* hydroxylated β-Ga2O3(010) surface with 5.8 terminal and 5.8 bridging OH groups per nm², surface Ga atom (bonded to 4 O, and to 2 O of the adsorbate; 1.9 Å below the adsorbate-free surface's top heavy atom) beside the adsorbed product of the step OH* + CF3COOH → O2CCF3* + H2O, adsorption density 0.73 nm⁻²: PBEsol ΔSCF on r2SCAN+rVV10 geometries (remark: its lab check passed, but had no case like this; the product may have lower forms) core-level Ga 2p3/2 binding-energy shift (relative to the substrate's own line) 0.23 eV
* bare GaAs(110), surface Ga atom (bonded to 3 As, and to C of the adsorbate; 0.2 Å below the adsorbate-free surface's top heavy atom) beside intact adsorbed AlEt3, coverage 0.74 per nm²: HSE06 ΔSCF on r2SCAN+rVV10 geometries (remark: its lab check passed, but had no case like this; partly dissociated, with a bond stretched by over 18%) core-level Ga 2p3/2 binding-energy shift (relative to the substrate's own line) -0.43 eV